Computed values

| crystal | space group | case | functional | remark | result | observed |
|---|---|---|---|---|---|---|
| W7Cr6 intermetallic | R-3m, No. 166 | - | DFT-PBEsol | - | single-crystal elastic constant C33 477.8 GPa; single-crystal elastic constant C44 103.9 GPa; isotropic Poisson ratio (VRH) 0.351; isotropic aggregate V_P 5.420 km s⁻¹; polycrystalline transverse sound velocity 2.598 km s⁻¹; Debye temperature from elastic wave velocities 363.1 K | - |
| RuBiAs | P21/c | (010) surface, 9.7 Å film | r²SCAN+SOC | doubtful: it includes the strain energy of another functional's geometry | surface energy γ 0.89 J/m² | - |
| V2MoPd intermetallic | P4/mmm, No. 123 | (110) face, slab thickness = 10.8 Å | DFT-HSE06 | - | calculated bandgap 0.00 eV | - |
| calcium zirconium oxide (Ca2Zr3O8) | C2/m, No. 12 | - | DFT-PBEsol | - | calculated direct band gap 3.920 eV | - |
| cobalt vanadium oxide (Co2V2O7) | C2/m, No. 12 | (010) face, slab thickness = 12.7 Å | r²SCAN+rVV10 | - | surface energy γ 0.83 J/m² | - |
| CoPt2 intermetallic | I41/amd, No. 141 | (110) face, slab thickness = 4.0 Å | DFT-PBEsol | - | calculated bandgap 0.00 eV | - |
| Rb2Ag2ZrSe2Te2 | C2, No. 5 | - | DFT-r2SCAN | - | calculated width of the largest electronic gap close to E_F 2.018 eV; calculated energy of the lowest unoccupied state relative to the highest occupied state 2.018 eV | - |
| Cu2GeS3 | Imm2, No. 44 | Bi substituting for Ge, 1 in every 5 substituted | DFT-r2SCAN | - | D(E) averaged from about 0.4 eV below to about 0.4 eV above E_F 0.298 states/eV per atom | - |
| LN-type ZnTiO3 | - | Ta substituting for Ti, 1 in every 14 substituted | optB88-vdW | - | calculated width of the largest electronic gap close to E_F 2.835 eV; calculated energy of the lowest unoccupied state relative to the highest occupied state 0.000 eV | undoped ZnTiO3 (R-3): band gap = 3.1 eV |
| Pd6AgBi intermetallic | P4/mmm, No. 123 | neutral interstitial N atom, supercell of 32 atoms | OFR2 | doubtful: the average over energy may be far from the value at the Fermi level itself, and can even change the other way | D(E) averaged from about 0.4 eV below to about 0.4 eV above E_F 0.677 states/eV per atom | - |
| calcium palladium oxide (CaPdO3) | P6322, No. 182 | - | PBEsol+DMFT | - | largest screened d-shell local moment in the paramagnetic phase 0.000 μB; largest instantaneous d-shell magnetic moment 1.103 μB | - |
| Rb2PdP2 | Cmcm | (100) surface, 9.7 Å film | DFT-PBEsol | - | surface energy γ 0.40 J/m² | - |
| CrVO4-type AlPO4 | - | neutral O-site vacancy (3-fold site), supercell of 48 atoms | DFT-r2SCAN | - | maximum atomic displacement in the host lattice 0.156 Å | - |
| lithium oxide (LiO) | P42/mnm, No. 136 | K substituting for Li, 1 in every 16 substituted | LAK | doubtful: it includes the strain energy of another functional's geometry | ΔE_sub 1.58 eV | - |
| Zr2Sn2S7Se | Pm | sheet, 2 layers | rVV10 | doubtful: the gap is so narrow that the bands may be inverted | hole eff. mass (directional harmonic avg.) 0.516 m_0 | - |
| platinum palladium telluride (Pt5PdTe12) | C2/m, No. 12 | neutral Pt-site vacancy (site 2 of 3), 36-atom supercell, referenced to the pure elements | PET-MAD-S 1.6 (machine-learned potential) | doubtful: it includes the strain energy of another functional's geometry | formation energy E_f 2.47 eV | - |
| beryllium zinc sulfide (BeZn4S5) | I-4m2, No. 119 | (100) face, slab thickness = 3.7 Å | DFT-HSE06 | - | CBM depth below vacuum 2.62 eV | - |
| CrRh intermetallic | P4/mmm, No. 123 | - | DFT (LDA) | - | calculated bandgap 0.00 eV | - |
| Nb4CrN5 | I4/m | (001) surface, 8.6 Å film | DFT-PBEsol | - | D(E) averaged from about 0.2 eV below to about 0.2 eV above E_F 0.461 states/eV per atom; spin polarisation near the Fermi level 1.55 %; largest on-site spin moment 2.368 μB | - |
| Mg2Pd4AuBi intermetallic | R-3m, No. 166 | (11-20) face, slab thickness = 4.5 Å | DFT-r2SCAN | - | average nearest-neighbor distance ⟨d_NN⟩ 2.658 Å; slab thickness between the outermost nuclei 2.990 Å; separation of the closest pair of atoms 2.600 Å | - |
| MgCdZn2O4 | P-42m | neutral Zn-on-Mg antisite, 32-atom cell, from the pure elements | PET-OMat-S (machine-learned potential) | - | formation energy E_f 2.38 eV | - |
| cesium indium bromide (CsInBr3) | R-3, No. 148 | (10-10) face, slab thickness = 9.4 Å | DFT-r2SCAN | - | calculated bandgap 1.93 eV | - |
| Cu2FeGeSe4 | Fmm2, No. 42 | Bi substituting for Ge, 1 in every 4 substituted | DFT-r2SCAN | - | D(E) averaged from about 0.4 eV below to about 0.4 eV above E_F 0.224 states/eV per atom; spin polarisation near the Fermi level -8.87 %; net magnetic moment of the simulation cell (spin only) 0.245 μB; largest on-site spin moment 3.391 μB | - |
| CaFeSbO5 | C2/c, No. 15 | - | DFT-HSE06 | - | calculated width of the largest electronic gap close to E_F 4.073 eV; calculated energy of the lowest unoccupied state relative to the highest occupied state 4.073 eV; largest on-site spin moment 3.962 μB | - |
| HfTa2WSi2 | Fmm2 | - | DFT-r2SCAN | - | D(E) averaged from about 0.4 eV below to about 0.4 eV above E_F 0.559 states/eV per atom | - |
| aluminum boride (AlB2) | P6/mmm, No. 191 | (11-20) face, slab thickness = 4.5 Å | DFT-HSE06 | doubtful | WF 5.06 eV | - |
| NbIr7 intermetallic | Fm-3m, No. 225 | neutral Ir-site vacancy (next to 10 Ir and 2 Nb), 32-atom cell, Nb-rich growth conditions | PET-OMAD-S (machine-learned potential) | - | formation energy E_f 1.94 eV | - |
| Ca2Zn3 intermetallic | Immm, No. 71 | (100) face, slab thickness = 6.6 Å | DFT-HSE06 | doubtful: it includes the strain energy of another functional's geometry | surface energy γ 0.80 J/m² | - |
| copper cobalt sulfide (CuCoS2) | - | slab cut parallel to the (11-20) plane, film thickness ~12 Å, plane indexed on the ordered lattice, Ni replacing the outermost Co atoms | DFT-HSE06 | - | calculated bandgap 0.00 eV | - |
| SnGe13C2 | Cm, No. 8 | As substituting for Ge (site 1 of 13), 1 in every 39 substituted | HSE12s | - | D(E) averaged from about 0.4 eV below to about 0.4 eV above E_F 0.149 states/eV per atom | - |
| Pt3AgCu2Al2 | Pmmm | neutral Cu-on-Al antisite, 32-atom cell | r²SCAN+D3(BJ)+SOC | - | D(E) averaged from about 0.4 eV below to about 0.4 eV above E_F 0.238 states/eV per atom | - |
| strontium rhenium oxide (SrReO3) | C2/m, No. 12 | - | MACE-MPA-0 (machine-learned potential) | without LO-TO splitting | ω_max(Γ) 695 cm-1 | - |